At the r²SCAN level, In$_6$Ni$_6$Ca (Immm) shows a logarithmic volume derivative of the magnetic moment of 10.0 and a bulk modulus (K) of 113 GPa.